Calculations on SnHfS2Se2 (space group P3m1) with r2SCAN yield an average electron effective mass of 0.43 m₀. With PBE+D3(BJ), we obtain for MoTaS2Te2 (space group P3m1) a volume per atom of 21.1 Å³ per atom. With PBEsol, we obtain for SnGeSi14 (space group P-42m) a stiffness matrix element C33 of 144.6 GPa, a stiffness matrix element C44 of 67.70 GPa, a ν (Hill average) of 0.234, an empirical-model Hv of 8.531 GPa, a longitudinal sound speed in the polycrystalline material of 7.494 km/s and a transverse sound velocity vt of the polycrystalline aggregate of 4.416 km/s. Calculations on ordered Ge0.75Si0.25O2 (space group C2/m) (+1.5% uniaxial strain along [100]) with PBEsol yield a hole effective mass (harmonic mean over directions) of 1.329 m₀, an elastic strain energy of 1.282 meV/atom and a uniaxial stress (tension positive) of 3.102 GPa. With PET-OMat-S (machine-learned potential), we obtain for MnSr2S4 (space group I4/mmm) (remark: without LO-TO splitting) a top zone-centre optical mode of 291 1/cm. Calculations on Y2MgS4 (space group P-6m2) with PET-OMat-S (machine-learned potential) yield a volume per atom of 28.3 Å³ per atom. With PBE, we obtain for SiTeH2 (space group P4/mmm) a DOS within ~0.2 eV of EF of 0.335 states/eV per atom. With PET-OMat-S (machine-learned potential), we obtain for Cr2YCsO6 (space group P4/mmm) (remark: without LO-TO splitting) a top zone-centre optical mode of 556 1/cm. With PBE, we obtain for ScNbO4 (scandium orthoniobate) (space group P-4m2) a hole effective mass (harmonic mean over directions) of 1.439 m₀. With PBEsol, we obtain for Cu2PdSn (space group F-43m) (on the lattice of Cu2NiSn) a nearest-neighbor distance averaged over all atoms of 2.585 angstrom and a mean distance d_avg of the 8 nearest atoms from the Pd site of 2.585 angstrom. With PBE+D3(BJ), we obtain for ordered Al2S1.5Se1.5 (space group P2/m) (remark: doubtful) an average electron effective mass of 0.29 m₀. With PBE, we obtain for MnNiGeSn (space group F-43m) a formation energy of 0.30 eV per atom. With r2SCAN, we obtain for InSc2Y3N6 (space group Cm) an average electron effective mass of 0.35 m₀. With EAM (force field), we obtain for Co2Ni3CuAl6 (space group Cm) (remark: without LO-TO splitting) a top zone-centre optical mode of 313 1/cm. With WC, we obtain for clinopyroxene FeCaSi2O6 a maximum atom-resolved spin moment of 3.396 μB. Calculations on Al4PAs3 (space group R3m) (-3% biaxial strain in the (0001) plane) with r2SCAN yield a theoretical min. direct gap of 2.434 eV.